La2AlSi (P21/m), (110) surface, 10.0 Å film
functional: HISS
remark: doubtful: it includes the strain energy of another functional's geometry
surface energy: 1.18 J/m²

TaNb2Mo5 (I4/mmm), (100) surface, 9.0 Å film
functional: hybrid DFT (HSE06)
remark: doubtful: it includes the strain energy of another functional's geometry
surface energy: 3.00 J/m²